AlGaN (12.5% Al)/AlGaN (31.25% Al), strained to AlN (0001) by HSE06 + spin-orbit coupling → electron barrier from the first layer into the second 0.231 eV, calculated first layer's gap 3.584 eV, calculated second layer's gap 3.965 eV
1L-germanium monohydride/1L-bismuth oxybromide by r2SCAN+rVV10 with HSE06 band edges (remark: this method failed a lab check: barrier for holes) → hole barrier from the lower sheet into the upper -2.814 eV
F-43m GaAs(100) on P-4m2 AlGaAs2(001) [zincblende (100)], fit 4 by HSE06 hybrid DFT (remark: not checked against measurements) → valence offset (film less substrate) 0.25 eV, conduction offset (film less substrate) -0.18 eV; vs observed: the interface of GaAs with Ga0.5Al0.5As: valence band offset = 210 meV (in size, deduced from two-dimensional hole gas at modulation-doped heterojunction)
1L-titanium nitride bromide/1L-arsenene by r2SCAN+rVV10 with HSE06 band edges (remark: unreliable, as it has next to no gap) → electron barrier from the lower sheet into the upper -1.510 eV
α-Li2O (111) covered by cubic strontium zirconate (110) by r2SCAN+rVV10 → work of separation 0.84 J/m², shortest distance across 1.82 Å, interface dipole 1.42 eV
Pnma Ni2Si(100) on Ima2 Ca2Al2O5(110) by r2SCAN+rVV10 (remark: this method failed a lab check: work of separation) → work of separation 1.56 J/m²
single-layer molybdenum disulfide with an amorphous Zr0.6Ti0.4O2 overlayer by r2SCAN meta-GGA (remark: a learned potential made the glass; this method failed its lab check) → insulator density 4.575 g/cm³, insulator's optical permittivity 4.676
cubic zinc selenide (110) covered by monoclinic Pt3Si (10-1) by r2SCAN+rVV10 (remark: this method failed a lab check: work of separation) → work of separation 1.21 J/m²
largely disordered Hf3Ir/amorphous zirconia gate stack, with 2 O/nm² at the interface by r2SCAN meta-GGA (remark: a learned potential made the glass) → work function of the parted electrode 3.893 eV, unrelaxed work of separation 4.643 J/m²
interface between titanium monosilicide and InAlP2 (110) by r2SCAN with HSE06 band edges (remark: this method failed a lab check: a barrier's change between two contacts on one III–V crystal; this method failed a lab check: a barrier's change between two nitrides or other such compounds on Si or Ge) → electron barrier 1.16 eV, hole barrier 1.07 eV
interface between molybdenum and germanium (111) by r2SCAN with HSE06 band edges (remark: this method failed a lab check: a barrier's change between two contacts on one III–V crystal; this method failed a lab check: a barrier's change between two nitrides or other such compounds on Si or Ge) → electron barrier 0.59 eV, hole barrier 0.06 eV
Mo substituting for Ti at the C54-TiSi2(111)/Si(001) interface, 1.12 × 10¹⁴ atoms per square centimeter by r2SCAN meta-GGA (remark: an idealized interface; this method failed its lab check) → electron barrier 0.32 eV, hole barrier 0.46 eV
Sn in Ru at 450 K by r2SCAN meta-GGA → free energy of segregation to grain boundaries -0.703 eV, segregation energy at the deepest site -0.978 eV, volume added per dissolved atom 5.986 Å³
hexagonal zinc oxide (11-20) covered by polar orthorhombic zirconia (210) by r2SCAN+rVV10 → work of separation 1.51 J/m², shortest distance across 1.97 Å, interface dipole 0.30 eV
high-temperature barium germanate (001) covered by anti-ThCr2Si2-type Gd2BiO2 (103) by r2SCAN+rVV10 → shortest distance across 2.35 Å, interface dipole 2.68 eV
interface between zirconium disilicide and SiGe (100) by r2SCAN with HSE06 band edges → electron barrier 0.64 eV, hole barrier 0.39 eV
Sc3Ti/amorphous hafnium silicate gate stack by r2SCAN meta-GGA (remark: a learned potential made the glass; this method failed a lab check: effective work function on HfO₂) → effective work function 3.880 eV
crystalline Ti3AlN4/amorphous hafnium silicate gate stack, with 2 O/nm² at the interface by r2SCAN meta-GGA (remark: a learned potential made the glass; this method failed its lab check) → effective work function 4.488 eV
Zn3Pt/amorphous silica gate stack by r2SCAN meta-GGA (remark: a learned potential made the glass) → effective work function 3.924 eV, work function of the parted electrode 4.230 eV, unrelaxed work of separation 0.249 J/m²
TiSi(111)/Si(001) junction with Pt replacing Ti at the interface, 1.12 × 10¹⁴ atoms per square centimeter by r2SCAN meta-GGA (remark: another sort of site lies lower; a nearly equal site gives another shift; an idealized interface; this method failed its lab check) → energy relative to the main interface site (in place of Si, in the interior of Si) 1.37 eV, energy relative to the main interface site (in place of Si, in the first atomic layer of Si) -0.96 eV, energy relative to the main interface site (in place of Ti, in the second atomic layer of TiSi) 0.00 eV, energy relative to the main interface site (in place of Ti, in the third atomic layer of TiSi) 1.05 eV, energy relative to the main interface site (in place of Ti, in the interior of TiSi) 1.11 eV
α-CaF2 (110) covered by tetragonal AlInP2 (100) [zincblende (110)] by r2SCAN+rVV10 → work of separation 1.19 J/m², shortest distance across 1.81 Å, interface dipole 3.24 eV
carbon (001) (diamond structure) covered by rhodium (001) by r2SCAN+rVV10 (remark: this method failed its lab check) → work of separation 4.24 J/m², work of adhesion (at most twice the metal's surface energy) 4.24 J/m², contact angle 68 degrees; vs observed: Rh on C (graphite): work of adhesion = 3.185 J/m² (2273 K, liquid metal, carbon-free melt, non-equilibrium contact)
interface between TaRu and H-terminated diamond (100) by r2SCAN with HSE06 band edges (remark: this method failed its lab check) → electron barrier 3.57 eV, hole barrier 1.73 eV
BL BiOI by r2SCAN+rVV10 (remark: this method failed a lab check: normal stiffness) → normal stiffness 35.3 GPa/nm
interface between platinum monobismuthide and 6H-SiC (0001) by r2SCAN meta-GGA → interface energy 0.65 J/m²
Fm-3m InTe(110) on R3m GeTe(11-20) by r2SCAN+rVV10 (remark: this method failed a lab check: work of separation) → work of separation 0.83 J/m²
orthorhombic GaO2H (100)/monoclinic yttrium tantalate (010) interface by r2SCAN+rVV10 with HSE06 band edges → valence offset (film less substrate) -0.83 eV, conduction offset (film less substrate) -0.94 eV
interface between iridium monosilicide and AlGaAs2 (110) by r2SCAN with HSE06 band edges (remark: this method failed a lab check: a barrier's change between two contacts on one III–V crystal; this method failed a lab check: a barrier's change between two nitrides or other such compounds on Si or Ge) → electron barrier 0.92 eV, hole barrier 0.82 eV
cubic barium stannate (110) covered by tetragonal krypton difluoride (112) by r2SCAN+rVV10 → work of separation 2.38 J/m², shortest distance across 1.95 Å, interface dipole 1.16 eV
hexagonal tungsten disulfide (0001) covered by hexagonal cobalt (0001) by r2SCAN+rVV10 → shortest distance across 2.19 Å, interface dipole 0.64 eV
rhombohedral SnSb2Te4 (0001)/B2 thallium chloride (110) interface by r2SCAN+rVV10 with HSE06 band edges → valence offset (film less substrate) 1.09 eV, conduction offset (film less substrate) -0.96 eV
crystalline TaTiC2/amorphous alumina gate stack, with 2 O/nm² at the interface by r2SCAN meta-GGA (remark: a learned potential made the glass; this method failed its lab check) → effective work function 5.805 eV